Task: estimate the rVV10 result for LuOBr (R-3m, No. 166).
Answer: hole effective mass (harmonic mean over directions) 1.666 m_0

Q: What does HISS give for YFeF6 (C2/m) (remark: doubtful)?
A: The hole effective mass (harmonic mean over directions) is 3.355 m_0.

Task: estimate the WC result for tin mercury selenide (SnHg3Se4) (I-42m, No. 121).
Answer: hole effective mass (harmonic mean over directions) 0.767 m_0

Q: What does r2SCAN meta-GGA give for BaSrSnGeN4 (I-4, No. 82)?
A: The hole effective mass (harmonic mean over directions) is 1.076 m_0, the arithmetic mean of the Voigt and Reuss shear moduli is 41.88 GPa, the Hill-averaged Young's modulus is 110.4 GPa, the C11 is 220.0 GPa, the C12 is 64.38 GPa and the C13 is 80.08 GPa.

Q: What does DFT-LDA give for AgAuN2O6 (P2, No. 3) (remark: doubtful)?
A: The hole effective mass (harmonic mean over directions) is 2.174 m_0.

Q: What does WC give for In4Al4PNAs6 (I-42m, No. 121)?
A: The hole effective mass (harmonic mean over directions) is 0.110 m_0.

Task: estimate the rVV10 result for Sn2S3Se (P-1, No. 2) (remark: doubtful: differences from other cells or methods may come from unequal k-meshes, smearings or other settings).
Answer: hole effective mass (harmonic mean over directions) 2.556 m_0

Task: estimate the WC result for SrLaCuTe3 (P21/m).
Answer: hole effective mass (harmonic mean over directions) 0.772 m_0

Task: estimate the DFT (PBEsol) result for CsInBr2 (C2/c).
Answer: hole effective mass (harmonic mean over directions) 0.682 m_0

Q: What does DFT-LDA give for ScSbS3 (P21/m, No. 11)?
A: The hole effective mass (harmonic mean over directions) is 0.606 m_0.

Q: What does DFT-LDA give for Ga6Te2Se3S (Cm, No. 8)?
A: The hole effective mass (harmonic mean over directions) is 0.482 m_0.

Q: What does r2SCAN meta-GGA give for Mg6STe5 (C2/m, No. 12) (remark: doubtful)?
A: The hole effective mass (harmonic mean over directions) is 0.549 m_0.

Q: What does TASK give for YTaO4 (I41/amd) (remark: doubtful)?
A: The hole effective mass (harmonic mean over directions) is 2.337 m_0.

Task: estimate the r2SCAN meta-GGA result for CaBiSbO4 (C2/m, No. 12).
Answer: hole effective mass (harmonic mean over directions) 2.349 m_0

Task: estimate the MS-PBEl result for CdZn3S3Se (Cm, No. 8).
Answer: hole effective mass (harmonic mean over directions) 0.423 m_0

Q: What does rev-vdW-DF2 give for As2OSeS (C2/m, No. 12)?
A: The hole effective mass (harmonic mean over directions) is 0.598 m_0.

Q: What does DFT (PBEsol) give for LiAgSc2Se4 (I-4)?
A: The hole effective mass (harmonic mean over directions) is 1.774 m_0, the arithmetic mean of the Voigt and Reuss shear moduli is 7.42 GPa, the Hill-averaged Young's modulus is 20.99 GPa, the C11 is 46.39 GPa, the C12 is 36.38 GPa and the C13 is 38.82 GPa.

Task: estimate the GLLB-SC result for a two-dimensional structure of hafnium zirconium sulfide (HfZr3S8) (P2/m, No. 10) (1 layer).
Answer: hole effective mass (harmonic mean over directions) 0.317 m_0

Q: What does rev-vdW-DF2 give for BiTeCl (P63mc)?
A: The hole effective mass (harmonic mean over directions) is 0.703 m_0.

Q: What does HSE06 hybrid DFT give for LiBa4B3N6 (Im-3m, No. 229)?
A: The hole effective mass (harmonic mean over directions) is 0.834 m_0.

Task: estimate the r2SCAN meta-GGA result for Li3Hg2In3Se6S2 (P1, No. 1).
Answer: hole effective mass (harmonic mean over directions) 0.456 m_0, arithmetic mean of the Voigt and Reuss shear moduli 14.97 GPa, Hill-averaged Young's modulus 39.81 GPa, alloy formation enthalpy from the P-4 parent compounds Li3Hg2In3Se8 and Li3Hg2In3S8 1.927 meV per atom, polycrystalline Poisson's ratio ν (Hill average) 0.329 and polycrystalline longitudinal elastic wave velocity vl 3.371 km s⁻¹

Task: estimate the AM05 result for barium aluminum gallium selenide (Ba2AlGa3Se8) (Pm, No. 6).
Answer: hole effective mass (harmonic mean over directions) 0.799 m_0

Q: What does optPBE-vdW give for Ag2Zn4AlGaSe8 (Amm2, No. 38)?
A: The hole effective mass (harmonic mean over directions) is 0.227 m_0 and the alloy formation enthalpy from the I-42m parent compounds AgZn2AlSe4 and AgZn2GaSe4 is 0.132 meV per atom.

Q: What does DFT (PBEsol) give for La4N2SSe2 (C2/m, No. 12)?
A: The hole effective mass (harmonic mean over directions) is 0.590 m_0, the arithmetic mean of the Voigt and Reuss shear moduli is 29.04 GPa, the Hill-averaged Young's modulus is 75.18 GPa, the polycrystalline Poisson's ratio ν (Hill average) is 0.294 and the polycrystalline longitudinal elastic wave velocity vl is 4.051 km s⁻¹.

Q: What does rVV10 give for a two-dimensional structure of alpha-ZrI2 (1 layer)?
A: The hole effective mass (harmonic mean over directions) is 1.059 m_0.

Q: What does DFT (PBEsol) give for Ge3Se2O4 (P1, No. 1)?
A: The hole effective mass (harmonic mean over directions) is 1.581 m_0.

Q: What does AM05 give for magnesium cadmium zinc oxide (MgCd2Zn5O8) (Pm, No. 6)?
A: The hole effective mass (harmonic mean over directions) is 0.450 m_0 and the alloy formation enthalpy from the Pm parent compounds Mg3Zn5O8 and Cd3Zn5O8 is -8.621 meV per atom.

Task: estimate the DFT (PBEsol) result for bismuth tin oxide (Bi2SnO5) (Cmc21, No. 36) (remark: doubtful).
Answer: hole effective mass (harmonic mean over directions) 1.677 m_0

Q: What does optB88-vdW give for calcium manganese iodide (Ca2MnI6) (R-3, No. 148) (remark: doubtful)?
A: The hole effective mass (harmonic mean over directions) is 2.868 m_0.

Q: What does DFT (PBEsol) give for Ra2ScSbO6 (Fm-3m) (remark: doubtful)?
A: The hole effective mass (harmonic mean over directions) is 1.296 m_0.

Task: estimate the DFT (PBEsol) result for Ba3SrPo4 (Pm-3m, No. 221).
Answer: hole effective mass (harmonic mean over directions) 0.267 m_0, arithmetic mean of the Voigt and Reuss shear moduli 16.46 GPa, Hill-averaged Young's modulus 41.63 GPa, max. Γ phonon freq. (computed cell) 98.11 1/cm, alloy formation enthalpy from the Fm-3m parent compounds BaPo and SrPo 12.65 meV per atom and polycrystalline Poisson's ratio ν (Hill average) 0.264

Q: What does r2SCAN+D3(BJ) give for Sb2Se3S (Cm, No. 8)?
A: The hole effective mass (harmonic mean over directions) is 0.307 m_0 and the alloy formation enthalpy from the C2/m parent compounds SbSe2 and SbS2 is -1.847 meV per atom.